First-principles data

F/Si(100) at a coverage of 13.5 atoms/nm² (starting from the clean p(2×2) buckled-dimer surface), one impact of a neutral 25 eV Ar atom, incident along the normal, on a line that passes 0.72 Å from F 1.0 Å above the top and 1.81 Å from Si 0.2 Å below the top, slab at 0 K | r2SCAN molecular dynamics (remark: not checked against measurements; one trajectory, not a mean) | kinetic energy of the reflected Ar 1.18 eV | share of its energy that the reflected Ar keeps 4.7 % | exit angle of the reflected Ar (from the normal) 41 degrees | scattering angle of the reflected Ar (from its incident direction) 139 degrees